Computed values

r2SCAN+rVV10 gives BMe3 adsorbed on a free monolayer of MoS2 (molecular adsorption, coverage 0.72 nm⁻²) a shortest adsorbate-surface B(ads)···S(surf) contact (non-bonded) of 3.18 Å.